First-principles data

With DFT (r2SCAN), we obtain for LaS6Sc4 [Cmcm, orthorhombic] an ε″ (interband, 0.5 eV) of 27, an ε″ (interband, 0.75 eV) of 13, an ε″ (interband, 1 eV) of 8.1, an ε″ (interband, 1.25 eV) of 8.5, an ε″ (interband, 1.5 eV) of 7.9 and an ε″ (interband, 2 eV) of 2.0.
Calculations on CmNbO4 [P2/c, monoclinic] with DFT (r2SCAN) yield a mean net atomic charge of curium from Bader analysis of 2.20 e, an average QTAIM charge of Nb of 2.81 e and an average QTAIM charge of O of -1.25 e.
Calculations on ScPt4 [Imma] with DFT (r2SCAN) yield a V/N of 16.0 A^3/atom.
With DFT (r2SCAN), we obtain for MnRhRuSi [F-43m, cubic] an ε″ (interband, 0.5 eV) of 46, an ε″ (interband, 0.75 eV) of 25, an ε″ (interband, 1 eV) of 20, an ε″ (interband, 1.25 eV) of 24, an ε″ (interband, 1.5 eV) of 25 and an ε″ (interband, 2 eV) of 21.
Calculations on In3Sc3Se8Ti [R-3m, rhombohedral] with r2SCAN+rVV10 (remark: metallic, and in good metals electrons carry most of the heat) yield a B/G of 1.41, a longitudinal sound velocity of 3.91 km/s, a vt of 2.36 km/s, a vm of 2.61 km/s, a Debye temperature of 265 K and a κL,min of 0.56 W m⁻¹ K⁻¹.
With r2SCAN+rVV10, we obtain for (ClO2)BF4 [Cc] an average Bader volume of B of 1.0 Å3, an average Bader volume of Cl of 10.3 Å3, an average Bader volume of O of 15.1 Å3 and an average Bader volume of F of 14.5 Å3.
Calculations on CuIn2 [C2/c, monoclinic] with DFT (r2SCAN) yield a minimum Cu–Cu interatomic distance of 2.67 Å and a dNN(Cu–In) of 2.80 Å.
Calculations on Al3C8V12 [P63/mcm, hexagonal] with DFT (r2SCAN) yield a ρλ along the worst axis of 81.5 ×10⁻¹⁶ Ω m².
With DFT (r2SCAN), we obtain for Au3Ca4Si [Pmm2, orthorhombic] a PDOS(EF) of calcium 3d orbitals per eV per atom of Ca of 0.41, a PDOS(EF) of gold 5d orbitals per eV per atom of Au of 0.043 and a PDOS(EF) of silicon 3p orbitals per eV per atom of Si of 0.87.
With r2SCAN+U, we obtain for K3NpTi2O8 [P-3m1] a magnetic moment per atom of 0.14 Bohr magnetons per atom.
With r2SCAN shifted to the HSE06 gap, we obtain for H4LiNaZn [Cmcm, orthorhombic] a refractive index in the long-wavelength limit of 1.78, an electronic part of the relative permittivity (εel) of 3.18, a refractive index at 589 nm of 1.83, a birefringence in the long-wavelength limit of 0.018, a birefringence at 589 nm of 0.022 and an Abbe value of 22.
Calculations on InOY3 [P1, triclinic] with r2SCAN+rVV10 yield a PDOS(EF) of yttrium 4d orbitals per eV per atom of Y of 0.57, a PDOS(EF) of indium 5s orbitals per eV per atom of In of 0.017, a PDOS(EF) of indium 5p orbitals per eV per atom of In of 0.24 and a PDOS(EF) of oxygen 2p orbitals per eV per atom of O of 0.044.
Calculations on K2MgZr2Se6 [C2/m] with r2SCAN+rVV10 shifted to the HSE06 gap yield a RI (λ = 589 nm, ⊥ ab plane) of 2.54, an index of refraction along a at a wavelength of 589 nm of 3.13 and a refractive index along the b axis at 589 nm of 3.16.
With DFT (r2SCAN), we obtain for In6Pt3Sr [P21/m, monoclinic] an average QTAIM charge of Sr of 1.40 e, an average QTAIM charge of Pt of -1.36 e and an average QTAIM charge of In of 0.45 e.
With r2SCAN+rVV10, we obtain for C14H12CuN4O4 [P21/c, monoclinic] a convex hull distance ΔE_hull of 240 meV/atom, a cohesive energy (E_coh) of 5.10 eV/atom and a crystallographic density Dx of 1.82 g/cc.
With r2SCAN+U, we obtain for MgO4Ti2 [P1, triclinic] an average Bader volume of Mg of 4.7 Å3, an average Bader volume of Ti of 8.7 Å3 and an average Bader volume of O of 13.9 Å3.